Computed values

octafluorocyclobutane adsorbed on α-cristobalite SiO2(101) with 4.9 single silanols per nm², coverage 0.61 per nm², intact by HSE06-D3//r2SCAN+rVV10 (remark: the same calculation in r2SCAN+rVV10 missed its lab check) -> energy of adsorption, negative when adsorption is favorable -0.34 eV
TaCl5 adsorbate on a bare m-HfO2(-111) slab, molecular adsorption, coverage 0.76 nm⁻² by ωB97M-V//r2SCAN+rVV10 (remark: not checked against measurements) -> energy of adsorption, negative when adsorption is favorable -3.74 eV
Al(NMe2)3 adsorbed on hydroxylated anatase TiO2(001), with 4.7 terminal OH per nm², coverage 0.78 per nm², intact by RPBE-D3//r2SCAN+rVV10 (remark: not checked against measurements; the real surface's reconstruction is left out; counts from the monomer, though the vapour can be largely dimers; at best metastable, as a reacted form is lower in r2SCAN+rVV10) -> energy of adsorption, negative when adsorption is favorable -1.85 eV
SiH4 on Ru(0001) in the presence of preadsorbed acac (1.9 ligands/nm²), 1.59 nm² cell, acac: acetylacetonate by RPBE//rev-vdW-DF2 (remark: the same calculation in rev-vdW-DF2 missed its lab check on clean surfaces; an adsorbed state may be short-lived; it may split as it lands) -> Ead (negative = bound) 0.08 eV
H2S on a-Al2O3 with 7.2 F per nm², molecular adsorption, coverage 0.90 nm⁻² by rev-vdW-DF2//r2SCAN+rVV10 (remark: not checked against measurements; one small patch, and a learned potential made the glass; the surface is metastable, as it has a lower form; a bond of the surface opens) -> energy of adsorption, negative when adsorption is favorable -0.86 eV
NH3/Ir(111), clean surface, molecular adsorption, coverage 0.98 nm⁻² by vdW-DF2 (remark: the same calculation in r2SCAN+rVV10 missed its lab check) -> energy of adsorption, negative when adsorption is favorable -0.92 eV
SiPh(OMe)3 adsorbed on Si(100)-(2×1), with one H on each dimer atom, molecular adsorption, coverage 0.42 nm⁻² by rev-vdW-DF2//r2SCAN+rVV10 (remark: not checked against measurements) -> energy of adsorption, negative when adsorption is favorable -0.52 eV
CO2 adsorbed on the Ni(111) surface by rev-vdW-DF2 (remark: this method missed its lab check) -> Ead (negative = bound) -0.15 eV, formation energy w.r.t. H2O(g) + CH4(g) + H2(g) 1.83 eV
adsorbed H2O on β-Si3N4(0001) with surface Si–H and NH densities of 6.0 and 6.0 nm⁻², molecular adsorption, coverage 0.67 nm⁻² by RPA+rSE@PBEsol//r2SCAN+rVV10 (remark: not checked against measurements) -> energy of adsorption, negative when adsorption is favorable -0.39 eV
HfCp2Me2 adsorbed on Mo(110), with half a layer of O in threefold hollows (2×1), molecular adsorption, coverage 0.89 nm⁻² by r2SCAN+rVV10 (remark: not checked against measurements; at best metastable, as a reacted form is lower in r2SCAN+rVV10) -> energy of adsorption, negative when adsorption is favorable -1.39 eV